Calculated properties

Compound  Symmetry  System  Functional  Strain normal to the (001) plane [%]
Cd2CuMn  P4/mmm  (001) biaxial strain, ε = -2.4%  PBE  4.588
Be12V  I4/mmm  (001) biaxial strain, ε = +0.5%  PBEsol  -0.133
AsMgNa  P4/nmm  (001) biaxial strain, ε = -0.75%  PBEsol  0.444
Mn3Fe3GaGe  P4mm  +0.75% biaxial strain in the (001) plane  PBE  -1.051
kesterite Cu2GeTe4Zn  -  (001) biaxial strain, ε = +0.8%  r2SCAN  -0.876
ClNPt2  P-4m2  (001) biaxial strain, ε = +1.6%  PBEsol  -1.671
Co9NbTaTi  P4mm  (001) biaxial strain, ε = -1%  PBE  0.978
chalcopyrite zinc silicon diarsenide  I-42d  (001) biaxial strain, ε = -3%  PBEsol  2.889
NiW  P4/mmm  (001) biaxial strain, ε = -1.2%  PBEsol  1.579
O6PbSrTi2  P4/mmm  (001) biaxial strain, ε = +2.25%  PBEsol  -1.446
zirconium titanate (ZrTiO4)  I-4m2  (001) biaxial strain, ε = +1.6%  PBE  -1.993
TiCu  P4/nmm  -4.5% biaxial strain in the (001) plane  LDA  6.878